a free-standing (101)-oriented film of polar orthorhombic HfO₂ (Pmn21, 6 cation layers thick) (3.4 × 5.1 × 3.8 Å indexing cell, 2 H₂O adsorbed per 26 Å² cell on both top and bottom faces, faces labelled by as-cut polarization) was studied in PBEsol on r2SCAN+rVV10 geometries (remark: the same calculation in r2SCAN+rVV10 missed its lab check; the film left that phase as it relaxed, and what it became depends on the search; rough, as the bare film leaves this phase), where its ΔE_ads per H₂O vs. the bare slab (exothermic if negative) equals -1.327 eV.

the exchange reaction RhH₂Cl(g) + AlH₃(g) → RhH₃(g) + AlH₂Cl(g) was studied in ωB97M-V//ωB97X-D3(BJ) (remark: not checked against measurements), where its H(products) − H(reactants) at 298 K equals -126.0 kJ/mol, its Gibbs free energy of the products relative to the reactants at 100 °C and 1 bar equals -125.8 kJ/mol, its Gibbs free energy of the products relative to the reactants at 200 °C and 1 bar equals -125.7 kJ/mol, its Gibbs free energy of the products relative to the reactants at 300 °C and 1 bar equals -125.6 kJ/mol and its Gibbs free energy of the products relative to the reactants at 400 °C and 1 bar equals -125.5 kJ/mol.

Within transition-state theory on r2SCAN+rVV10 with PBEsol's prefactor, an isolated Zr atom adsorbed at the B-type ledge of Pt(111) (triangular microfacet geometry) (remark: this method missed its lab check on barriers; the adatom is metastable, as it's lower once it enters or rearranges the surface; the slab's magnetism may be an artefact) is found to have a hopping rate per path along the step edge, at its foot, at 25 °C of 48 s⁻¹, a hopping rate per path along the step edge, at its foot, at 100 °C of 6600 s⁻¹, a hopping rate per path along the step edge, at its foot, at 250 °C of 1.8e+06 s⁻¹ and a hopping rate per path along the step edge, at its foot, at 400 °C of 4e+07 s⁻¹.

the reaction Ti(CH3)2Cp2(g) + 4 SiH2I2(g) → TiSi(s) + SiI4(g) + 6 C2H4(g) + 2 SiI2(g) was studied in CCSD(T) with measured sublimation enthalpies and rev-vdW-DF2's formation energy of the solid, where its enthalpy change of the reaction at 298 K equals 3.84 eV.

Within r2SCAN+rVV10 on r2SCAN geometries, the recoil ejection of O from the surface of bare wurtzite ZnO(10-10) (recoil of the topmost O atom (3 O-Zn bonds to the surface) at 25° to the outward normal, random open azimuth, 1.34 nm² supercell at 0 K) (remark: not checked against measurements) is found to have a single-point removal energy of neutral O with no geometry optimization of 6.32 eV.

The band of the bend of OH bonded to Si (mixed with the Si-O stretch of OH bonded to Si; the higher in wavenumber of 2 such; one mode per cell) at the reacting site before the step O-HfCl3* + N2H4 → O-HfCl2(NHNH2)* + HCl (earlier: HfCl4 binds at O-H and loses Cl as HCl) on low-cristobalite SiO₂(101) (single-silanol coverage: 4.9 nm⁻²) (computational cell 1.6 nm² in area) was studied in PBEsol (remark: not checked against measurements), where its IR band intensity per simulation cell (electric field along the surface normal) equals 4.1 km/mol.

A C atom (bonded to 3 H and C; one of 4 alike) of intact adsorbed Si(OEt)4 on pristine tungsten (110) substrate (surface concentration Γ = 0.88 nm⁻²) was studied in RPBE ΔSCF on r2SCAN+rVV10 geometries (remark: not checked against measurements; partly dissociated, with a bond stretched by over 18%; at best metastable, as a reacted form is lower), where its core-level C 1s binding-energy shift (relative to C bonded to 3 H and C in gaseous Si(OEt)4, after adding the adsorbate-free surface's work function) equals -0.57 eV.

Within PBEsol + Landauer transport, Si substituting for Al at the Σ5 (210)[001] symmetric tilt grain boundary in CsCl-type NiAl (5.45 solute atoms per nm²) (remark: the same calculation in r2SCAN missed its lab check on pure metals' clean boundaries; may not be converged) is found to have a ΔRA relative to the clean boundary of 0.129 fΩ m², an areal resistance of 0.912 fΩ m², a mean reflection coefficient for electrons of 48.2 % and an area-normalized Landauer conductance of 0.5290 ×10¹⁵ S/m².

Within rev-vdW-DF2 on r2SCAN+rVV10 geometries, one Ar atom in amorphous SiCN:H with a hydrogen content of 21 at.% (simulation cell Si₄₆N₃₂C₂₆H₂₈) (at one cell's bottleneck, in a ring of 10 Si, 6 C and 4 N atoms, centred 1.69 Å from the nearest atom of the undisturbed glass, closest contact Ar to H 2.24 Å) (remark: not checked against measurements; the glass is a bond-switching model) is found to have a bottleneck energy of the easiest permeation path through the glass, relative to the permeant in vacuum of 0.90 eV and an overall diffusion barrier along the optimal minimum-energy path (MEP) through the glass, referenced to the lowest-energy site of 1.03 eV.

Within r2SCAN, an In atom (bonded to 6 O at 2.08 to 2.53 Å) in a-In–Ga–Zn–O with cation ratio In:Ga:Zn = 3:2:1 (non-defective cell, melt-quench realization 7) (remark: such values missed their lab check, which had only other elements; a learned potential made the glass) is found to have a ¹¹⁵In NQCC (C_Q) of 229 MHz and an EFG asymmetry parameter η of 0.84.

Within a mean-field microkinetic model on rev-vdW-DF2 (worse than guessing on published processes), thermal ALD of MoSi₂ by sequential MoF₆, then Si₂Cl₆, then H₂ exposures on Mo/Si-terminated tetragonal-phase MoSi₂(110) (doses: 10 Pa for 2 s then 100 Pa for 10 s then 100 Pa for 10 s, with 5 s purges) (remark: this model missed its lab check; some by-products' volatility is assumed; saturation is unsure, as dense layers rebuild the surface; the precursor may go on decomposing, so the real window may end far lower; the film may be impure; by-products leave only because the model's crowding weakens their binding; a dose's limit may be the assumed depth at some temperatures) is found to have a minimum temperature of the ALD window, scanned from 50 to 400 °C of 75 °C and an ALD window upper limit (scan range 50–400 °C) of 400 °C.

Within r2SCAN, Zr on Y's site next to interstitial H in cubic Y2O3 (Ia-3) (charge -1, C1 symmetry, local vibrational mode: the highest of 3) is found to have a change in harmonic wavenumber upon deuteration at the defect's H site of -336.6 cm-1 and a ν(H)/ν(D) (harmonic, H → D at the defect) of 1.397.

Within HSE06, interstitial C near the interface of amorphous Al2O3 on amorphous InGaZn4O7 (2.0 Å into the amorphous Al2O3 from interface 2, bonded to 1 Al + 2 O at charge +2, bonded to 2 Al + 1 O at charge 0) (remark: one site in one model) is found to have a total spin magnetic moment (q = 0) of 0.00 Bohr magnetons, a nearest-neighbour distance of the C atom (C–O), q = 0 of 1.309 Å and an IAO-based partial atomic charge on C at total charge 0 of -0.23 e.

SiHI2 adsorbed on Si-terminated CoSi2(111) precovered with 9.0 Cl per nm² (1.12 nm² cell) was studied in optB88-vdW//rev-vdW-DF2 (remark: the same calculation in rev-vdW-DF2 missed its lab check on clean surfaces; may include a further rebuilding of the surface), where its E_f [HI(g)/SiH₄(g)/H₂(g) reference] equals -0.28 eV.

Ti dissolved in HfB₂ (hafnium diboride) (#191) (element-rich limits at μ_i = μ_i(pure element) or where a vacancy formation energy reaches zero, other compounds neglected) was studied in r2SCAN (remark: not checked against measurements; may not be converged with the cell's size; this route is in doubt), where its Hf-rich equilibrium activation enthalpy of interstitial diffusion, with its most stable site as the zero of energy equals 13.14 eV and its B-rich equilibrium activation enthalpy of interstitial diffusion, with its most stable site as the zero of energy equals 16.35 eV.

Within r2SCAN, Pt on Zr's site in ZrSiO4 (I41/amd) (remark: this charge state isn't settled) is found to have a shortest Pt–O bond length, q = +1 of 1.99 Å, an off-center distance of the Pt dopant, charge state +1 of 0.44 Å, a shortest Pt–O bond length, q = 0 of 1.99 Å, an off-center distance of the Pt dopant, charge state 0 of 0.45 Å, a shortest Pt–O bond length, q = -1 of 2.04 Å and an off-center distance of the Pt dopant, charge state -1 of 0.39 Å.

Within CCSD(T)//ωB97X-D3(BJ), the reaction of RuOClF₃ with HCl to form RuOCl₂F₂ and HF in the gas phase (remark: the same calculation in ωB97M-V missed its lab check on transition metals' reaction enthalpies) is found to have a H(products) − H(reactants) at 298 K of -48.5 kJ/mol.

Within RPBE//rev-vdW-DF2, the reaction I2* → 2 I* on Al-terminated D023-ZrAl3(110) (remark: no saddle was found on the path) is found to have an activation energy along the proposed path, from the adsorbed reactant of 0.01 eV and an apparent barrier along the proposed path, referenced to the gas-phase reactant of -1.08 eV.

Within DD-PBE0 on HSE06 geometries, a C-for-O substitution neighboring a La-for-Zr substitution in ordered Hf₀.₅Zr₀.₅O₂ (#7) (polar orthorhombic phase, Hf and Zr in alternate (001) planes, charge 0, spin 1/2, on the O site with 1 Hf and 2 Zr at a mean 2.11 Å, about C1 symmetry, nucleus: La with 7 O at 2.33 to 2.97 Å and 1 C at 2.53 Å, part of the defect, 2.53 Å from the atom with the most spin) (remark: the isotropic part lacks core polarization) is found to have an isotropic hyperfine constant a_iso of ¹³⁹La of -35.2 MHz and an anisotropic ¹³⁹La hyperfine coupling constant b (A∥ = a + 2b) of 7.31 MHz.

an extra Rh atom in amorphous HfAl2O5 (charge +3, Fermi level at mid-gap, mean over cells' lowest sites) was studied in r2SCAN (remark: not checked against measurements; a learned potential made the glass; the glass settled further in some cells), where its solution energy referenced to bulk Rh equals 4.16 eV and its solution energy relative to an isolated Rh atom equals -1.25 eV.

Within r2SCAN, a dangling bond on a Ge atom bonded to three O, with Br added, near the interface of GeO₂ on Ge(001) (3.6 Å from interface 2 on the amorphous GeO₂ side) (remark: one site in one model; a nearby site is lower; a lower state of another sort isn't counted; the site was built around H, so may be tight; a lower structure may be missing; not checked against measurements) is found to have a binding energy with respect to atomic Br (positive = exothermic binding), q = 0 → 0 of 2.76 eV, an energy gained on binding a free bromine atom when the Fermi level lies at the valence band maximum of germanium of 2.76 eV, a BE relative to gas-phase atomic Br (E_F = (E_C + E_V)/2 of Ge, positive = favorable binding) of 2.76 eV and a binding energy relative to an isolated Br atom with the Fermi level at the Ge conduction band minimum (positive = bound) of 2.76 eV.

Within r2SCAN, an Os-for-Ga substitution in beta-gallium sesquioxide (gallium site having 6 oxygen neighbours, mean distance 2.00 Å, excess of spin-up over spin-down worth 3 μB at charge +2 and 2 μB at charge +1) is found to have a mass-weighted displacement ΔQ between charge states +2 and +1 of 1.47 amu^½ Å and a maximum atomic displacement between charge states +2 and +1 of 0.10 Å.

C on N's site beside a vacancy of N in free-standing monolayer h-BN was studied in r2SCAN+rVV10 (remark: not checked against measurements), where its pairing energy (neutral pair from neutral constituents, positive if bound) equals 2.21 eV.

Within r2SCAN+rVV10, the Pt(001)/P4mm-BaTiO₃(001)/Pt(001) junction in short circuit (17 cation planes, TiO₂-terminated, fcc Pt strained to the film, abrupt single-domain model, Nb in place of all the outermost cations at the top interface, polarized toward the top interface, planes counted from the interface the polarization points away from) (remark: not checked against measurements) is found to have an avg. cation Bader charge, cation plane no. 13 of 2.28 e, an avg. cation Bader charge, cation plane no. 14 of 1.56 e, an avg. cation Bader charge, cation plane no. 15 of 2.28 e, an avg. cation Bader charge, cation plane no. 16 of 1.58 e and an avg. cation Bader charge, cation plane no. 17 of 2.57 e.